Simulation summary

According to DFT (PBEsol), ScNbCo₂Sb₂ (space group Pmn2₁) has an elastic Debye temperature of 415.0 K.